DFT results

| Crystal | Symmetry | System | Method | Remark | Result |
|---|---|---|---|---|---|
| CaTi₂O₄ | Cmcm | - | BEEF-vdW | - | average DOS within approximately ±0.4 eV of the Fermi level 0.450 states/eV per atom |
| BiSbTe₃ | Pmn2₁ | nanosheet, 2-layer | vdW-DF-cx | - | IP 4.94 eV |
| V₂MoAu | P4/mmm | (110) surface plane, film thickness 6.6 Å | r2SCAN+D3(BJ)+SOC | - | average DOS within approximately ±0.2 eV of the Fermi level 1.067 states/eV per atom |
| BaCaPb | P4/nmm | (101) surface plane, film thickness 8.9 Å | HISS | doubtful: the gap is so narrow that the bands may be crossed or inverted | calculated band gap 0.11 eV |
| Ti₂Pt₃Zn₂ | R3̄m | Ga substituting for Zn, 1 in every 8 substituted | HSE | doubtful: it includes the strain energy of another functional's geometry | energy of substitution -0.06 eV |
| In₂V₂O₇ | C2/m | (110) surface plane, film thickness 10.3 Å | r²SCAN | - | conduction band minimum below the vacuum level 4.61 eV |
| TiVMo₂O₆ | R3 | Hf substituting for Ti, 1 in every 4 substituted | r²SCAN | doubtful | cell spin magnetic moment 6 μB; highest spin magnetic moment among all atomic sites 1.918 μB |
| KBiO₂ | C2/c | (100) surface plane, film thickness 12.8 Å | GGA-PBEsol | - | IP 5.22 eV |
| MgNi₂AsO₆ | R3 | neutral Ni monovacancy (site 2 of 2), 40-atom supercell, referenced to the pure elements | r²SCAN | doubtful | defect formation energy 3.65 eV |
| Ti₃GaO₆ | R3 | - | MACE-MPA-0 (machine-learned potential) | - | atomic volume 10.6 Å^3/atom |
| K2Li2RhO4 | C2/m | Na substituting for Li, 12.5% Na | MS1 | - | calculated width of the largest electronic gap close to E_F 1.230 eV; calculated energy gap between occupied and unoccupied states 0.000 eV |
| Co₃IrPt₄Si₄ | I4̄2m | - | GGA-PBEsol | - | atomic volume 13.0 Å^3/atom |